Simulation summary

HfZrO4 in Pmmn, -1% uniaxial strain along [100] by SevenNet-0 (machine-learned potential) -> energy difference ΔE with respect to the unstrained lattice 0.717 meV/atom, axial stress under uniaxial loading (tensile positive) -2.002 GPa
GeSi<sub>2</sub>O<sub>6</sub> in C222, +1.6% equibiaxial strain in (001), other strain components zero by PBEsol -> energy difference ΔE with respect to the unstrained lattice 5.338 meV/atom, mean in-plane normal stress in the tension-positive convention 3.826 GPa